Simulation summary

tetragonal Al₃Rh₃PtCo (space group P4mm) was studied in PBEsol, where its bulk modulus K equals 221 GPa.
Within Stillinger-Weber (force field), rhombohedral Hg₇S₅SeTe (space group R3m) is found to have a bulk modulus K of 61 GPa.
Within LDA, Pd7Pb (space group Fm-3m) (on the lattice of Ag7Pb) is found to have a bulk modulus K of 88 GPa.
Within PBEsol, trigonal Al₂InScN₄ (space group P3m1) is found to have a bulk modulus K of 165 GPa.
Within PET-OMat-S (machine-learned potential), monoclinic PdNi₂Co₃FeMn (space group C2/m) is found to have a bulk modulus K of 168 GPa.
rhombohedral Rh₆Hf₇ (space group R3̄m) was studied in MACE-MPA-0 (machine-learned potential), where its bulk modulus K equals 154 GPa.
trigonal Hg₂Mg₂SeTe₃ (space group P3m1) was studied in MACE-MPA-0 (machine-learned potential), where its bulk modulus K equals 34 GPa.
NbTa4Mo (space group C2/m) was studied in PBEsol, where its bulk modulus K equals 212 GPa.